Computed values

[LDA on r2SCAN+rVV10 geometries] a free-standing (001) film of 6 cation layers cut from polar orthorhombic (Pca21) HfO2, polar axis c, 1×2 cell, with 2 × (OH⁻ added on the positive face and H⁺ added on the negative face), doped with 1 Be for Hf and 1 O vacancy per 52 Å² cell, dopants in the middle layers (remark: not checked against measurements; the doped film is only metastable): solution energy (taking up wurtzite BeO and giving off monoclinic HfO2) = 2.219 eV per Be